formula & symmetry & observed & theory & result \\
\hline
ordered Hf0.5Zr0.5Fe2Si & P4/mmm, tetragonal & - & DFT-PBEsol & calculated density 9.12 g/cc; formation energy ΔE_cp relative to the most competing phases 112 meV/atom \\
Li4O16Pb12Si & I-43m, cubic & - & DFT (r2SCAN) & calculated density 8.55 g/cc; formation energy ΔE_cp relative to the most competing phases 188 meV/atom; atomization energy per atom 4.15 eV per atom \\
Li8PbBi2ZnO12 & P2 & - & DFT (r2SCAN) & calculated density 6.37 g/cc; atomization energy per atom 3.95 eV per atom \\
CuGeSeSi2TaZr & P4/nmm, tetragonal & - & DFT (r2SCAN) & calculated density 7.91 g/cc; atomization energy per atom 5.42 eV per atom; density of states at the Fermi level 0.168 per eV per atom \\
LaN10Ta3Ti3 & Amm2, orthorhombic & - & DFT (r2SCAN) & calculated density 7.69 g/cc; formation energy ΔE_cp relative to the most competing phases 84 meV/atom; atomization energy per atom 6.70 eV per atom \\
As2CsTa & I-42d, tetragonal & - & r2SCAN+rVV10 & calculated density 5.22 g/cc; atomization energy per atom 4.16 eV per atom \\
Mg6Ga2As2Se5 & R-3m & - & r2SCAN+rVV10 & calculated density 4.48 g/cc; formation energy ΔE_cp relative to the most competing phases 27 meV/atom; atomization energy per atom 3.56 eV per atom \\
Ca3CdO5Sr & Immm, orthorhombic & - & DFT (r2SCAN) & calculated density 4.43 g/cc; atomization energy per atom 5.03 eV per atom \\
B3Gd2LiO10Si & P21, monoclinic & - & DFT (r2SCAN) & calculated density 5.51 g/cc; formation energy ΔE_cp relative to the most competing phases 2 meV/atom; atomization energy per atom 6.66 eV per atom \\
Ac3BeN3 & P4/mmm, tetragonal & - & DFT (r2SCAN) & calculated density 9.14 g/cc; formation energy ΔE_cp relative to the most competing phases 31 meV/atom; atomization energy per atom 5.23 eV per atom; density of states at the Fermi level 0.31 per eV per atom \\
tungsten monoboride (WB) & I41/amd, tetragonal & WB (tetragonal, I41/amd): density = 15730 kg/m³, or 15.73 g/cm³, cohesive energy = 7.73 eV per atom (atomization energy from thermochemical data at 298 K) & DFT (r2SCAN) & calculated density 11.10 g/cc; formation energy ΔE_cp relative to the most competing phases 1214 meV/atom; atomization energy per atom 6.24 eV per atom; density of states at the Fermi level 0.47 per eV per atom \\
C8Hf13N3S3 & P3m1, trigonal & - & DFT (r2SCAN) & calculated density 11.53 g/cc; formation energy ΔE_cp relative to the most competing phases 55 meV/atom; atomization energy per atom 7.58 eV per atom; density of states at the Fermi level 0.18 per eV per atom \\